Computed values

CoCuIn2 [P-6m2], at 12 GPa
functional: revPBE
average DOS within approximately ±0.2 eV of the Fermi level: 0.629 states/eV per atom
spin polarisation near the Fermi level: -30.61 %
largest single-site spin moment (m_max): 0.631 Bohr magnetons

trigonal Cd6S2Se3Te [P31m], uniaxially strained by +1.2% along [0001]
functional: GGA-PBEsol
average volume per atom: 28 Å³ per atom